Computed values

Formula; Space group; Case; Theory; Remark; Result
Ir(CH2CHCH2)3 on O-precovered Ir(111) (7.4 O/nm²); -; lateral cell area: 1.61 nm²; optB88-vdW//rev-vdW-DF2; "the same calculation in rev-vdW-DF2 missed its lab check on clean surfaces; it binds differently on the clean surface"; adsorption energy relative to that on the clean surface (positive = destabilized) -0.05 eV
(0001)-cut slab of B4 (wurtzite, P63mc) ZnO with 7 cationic layers and vacuum on both sides; -; 2×2 cell, 2 OH⁻ on the positive face and 2 H⁺ on the negative face, 1 Mg substituting Zn per 36 Å² cell, dopants in the middle layers; LDA on r2SCAN+rVV10 geometries; "not checked against measurements; sensitive to the arrangement of H; its sign can depend on which middle layer the dopants took"; vacuum-level offset of the doped film minus that of the undoped film (positively polarized surface relative to negatively polarized surface) 0.02 eV
inward diffusive transport of Cl at the mixed Al–Sc termination of Al3Sc(111); -; θ = 1.1 Cl atoms nm⁻², penetration from the preferred surface site to the preferred site 2.15–4.3 Å deep; BEEF-vdW + harmonic transition-state theory on rescaled rev-vdW-DF2 geometries and vibrations; "not checked against measurements; the saddle leads to a state with a displaced host atom"; "log₁₀ rate constant (s⁻¹) at 200 °C -45.9; log₁₀ rate constant (s⁻¹) at 300 °C -35.8; log₁₀ rate constant (s⁻¹) at 400 °C -28.7"
hydrogen-passivated Si0.5Ge0.5(100)-2×1 surface with a single H bonded to every dimer atom; -; "etch step (*Ge)(*Si)SiH2 → the surface without it + SiH2(g) (SiH2 leaving; once the site has reacted with 1 H2), at the Si that starts bonded to H at 1.49, H at 1.49, Si at 2.35 and Ge at 2.39 Å, whose 2.39 Å bond breaks, whose 2.35 Å bond breaks, 1.22 nm² cell"; r2SCAN+rVV10; one random arrangement of the alloy; dipole moment change Δμz per cell (z pointing out of the surface, after minus before the step, any volatile product removed) -0.05 e Å
Mo3Si; Pm-3n, #223; Fe replacing Mo (Fe_Mo), chemical potentials bounded by the elemental phases or spontaneous vacancy formation, competing compounds not considered; optB86b-vdW on r2SCAN geometries; not checked against measurements; "defect formation energy of dissolved Fe, Mo-rich chemical potentials, bulk Fe reference 0.86 eV; defect formation energy of dissolved Fe, Si-rich chemical potentials, bulk Fe reference 0.45 eV"
gaseous CFCl; -; name: chlorofluoromethylene; binary-encounter-Bethe (BEB) theory on G0W0 levels//ωB97X-D3(BJ); not checked against measurements; "total electron ionization cross section at 12 eV 0.0823 Å²; total electron ionization cross section at 15 eV 0.569 Å²; total electron ionization cross section at 20 eV 1.68 Å²; total electron ionization cross section at 30 eV 3.59 Å²; total electron ionization cross section at 50 eV 5.40 Å²; total electron ionization cross section at 70 eV 5.93 Å²"
the reaction Ni(Me-amd)* → Ni* + Me-amd* on Si-terminated NiSi2(111) precovered with 5.2 Cl per nm²; -; 1.15 nm² cell, Me-amd: N,N'-dimethylacetamidinate; r2SCAN+rVV10//rev-vdW-DF2; "the same calculation in rev-vdW-DF2 missed its lab check on clean surfaces' barriers; the clean surface was searched harder than the layer"; ETS(covered) − ETS(clean), both relative to the gas phase 0.29 eV
Si2Cl6/fluorinated rutile-SnO2(110) (F_t 4.7 nm⁻², F_br 4.7 nm⁻²); -; coverage 0.78 per nm², reacted: split into SiCl4 (unbound) and SiF2Cl2 (with F2 from the surface, unbound), 1 Si-Si and 1 Si-Cl bonds opened and 1 Si-Cl bond formed; RPBE-D3//r2SCAN+rVV10; "not checked against measurements; electrons probably enter the slab's conduction band, so it's sensitive to the cell and method; depends on the slab's thickness; other products may be lower"; reaction energy for chemisorption from the gas, with reaction at the surface (negative = exothermic) -2.64 eV
initially bare bixbyite Y2O3(111), after adsorbing 3.1 HBr per nm²; -; removal of one surface atom as H2O(g), 1.94 nm² cell; HSE06//r2SCAN+rVV10; "not checked against measurements; a rebuilt layer, which a real surface needn't reach; an upper bound"; E_removal (easiest site found, any ligands from the surface) 1.63 eV
reaction Ru(acac)2(CO)2(g) + 3 [AlH(CH3)2]2(g) → RuAl6(s) + 2 CH3CCC(CH3)O(g) + 2 CO(g) + H2(g) + 10 CH3(g) + 2 CH4(g) + 2 H2O(g); -; acac: acetylacetonate; RPBE//rev-vdW-DF2; this method missed its lab check, putting depositions too far uphill; "electronic energy change of the reaction, ΔE 19.43 eV; ΔG_rxn (200 °C, each gas at 1 bar) 8.01 eV; ΔG_rxn (300 °C, each gas at 1 bar) 5.85 eV; ΔG_rxn (400 °C, each gas at 1 bar) 3.72 eV"
trisilylamine adsorbed on Ge(100)-(2×1), with one Cl on each dimer atom; -; coverage 0.78 per nm², intact; r2SCAN+rVV10; at best metastable, as a reacted form is lower in r2SCAN+rVV10; "E_def(surface) 0.07 eV; E_def(adsorbate) 0.03 eV; adsorbate-surface interaction energy relative to the deformed fragments -0.45 eV; Ec^nl contribution to E_ads -0.31 eV"
2H-MoS2 (P63/mmc) substitutionally doped with antimony to 3.7×10²⁰ cm⁻³ (1% of the sulfur sites); -; layered bulk crystal, periodic neutral dopants, pristine r2SCAN+rVV10 cell, no SOC; LAK on r2SCAN+rVV10 geometries; not checked against measurements; cell volume times rms matrix element of the dopant potential between valence states separated by 0.46 Å⁻¹ and lying 0.31 eV from the band edge 77 eV Å³